Calculated properties

At the r2SCAN+U level, Ca2ZnFeSi4O12 (space group C2) shows a bulk modulus B0 of 117 GPa. At the r²SCAN level, ZrTi2H4 (space group Fd-3m) shows a bulk modulus B0 of 138 GPa.